the (010) orthorhombic YWB<sub>4</sub> surface [Cmmm, #65] was studied in r2SCAN+rVV10, where its work function equals 3.51 eV.
monoclinic Ba<sub>2</sub>BiAlTe<sub>3</sub>Se<sub>2</sub> [P2<sub>1</sub>/c, #14] was studied in DFT (r2SCAN), where its bulk modulus equals 26 GPa.